With PBEsol, we obtain for the (100) surface of KNaNbOF₅ (space group P4/nmm, #129) (8.9 Å thick) a CBM depth below vacuum of 3.79 eV. With r2SCAN-L, we obtain for the (001) surface of monoclinic sodium hexafluoroscandate (16.2 Å thick) a CBM depth below vacuum of 0.73 eV.